formula; symmetry; method; result
TlIn5S6; #11; DFT-HSE06; "computed minimum direct energy gap 1.74 eV; computed band gap with SOC 1.63 eV; computed SOC-corrected minimum direct gap 1.72 eV"
NaYP4O12; #14; DFT-HSE06; "computed minimum direct energy gap 7.72 eV; computed band gap with SOC 7.72 eV"
C11H11IN4O; #2; DFT-HSE06; "computed minimum direct energy gap 2.61 eV; computed band gap with SOC 2.37 eV; computed SOC-corrected minimum direct gap 2.37 eV"
Tl2Ba3SrCu2HgO10; #107; r2SCAN+U; "computed minimum direct energy gap 0.71 eV; computed band gap with SOC 0.29 eV"
SrMg2MoN4; #31; DFT-HSE06; "computed minimum direct energy gap 4.17 eV; computed band gap with SOC 3.96 eV"
K2Ni3PdF12; R-3m; DFT-HSE06; computed minimum direct energy gap 2.01 eV
Na5FeCl8; #65; DFT-HSE06; computed minimum direct energy gap 3.24 eV
RbSc5Se8; #12; DFT-HSE06; "computed minimum direct energy gap 2.05 eV; computed band gap with SOC 1.75 eV; computed SOC-corrected minimum direct gap 1.93 eV"
Ba3CaSb2O9; P-3m1; DFT-HSE06; "computed minimum direct energy gap 2.91 eV; computed band gap with SOC 2.76 eV; computed SOC-corrected minimum direct gap 2.87 eV"
EuIrTlH6; #216; DFT-HSE06; computed minimum direct energy gap 2.13 eV
Bi2MnSnO6; #146; DFT-HSE06; "computed minimum direct energy gap 3.36 eV; computed band gap with SOC 2.92 eV"
C10H10Cl2N2O; #2; DFT-HSE06; "computed minimum direct energy gap 4.76 eV; computed band gap with SOC 4.76 eV"